Crystal  Symmetry  Theory  Shear modulus [GPa]  E [GPa]
orthorhombic CuSiO3 (copper metasilicate)  Pmma, No. 51  r2SCAN+U  29  73
trigonal lead magnesium chloride PbMg2Cl6  P-31m, No. 162  r2SCAN  7  18
orthorhombic scandium gallium telluride ScGaTe3  Cmc2_1, No. 36  r2SCAN+rVV10  16  41
orthorhombic ordered In0.5Al0.5N  Pna2_1, No. 33  r2SCAN  90  230